First-principles data

Q: What does LAK on r2SCAN geometries give for an O atom (bonded to 2 Ga and 1 Zn at 1.85 to 2.02 Å) in InGaZnO$_4$ in a low-density amorphous state at 5.53 g/cm³ (defect-free, quenched sample 2) (remark: such values missed their lab check; a learned potential made the glass; the sign means little, as η is near 1)?
A: The oxygen-17 quadrupolar coupling C_Q is 5.10 MHz.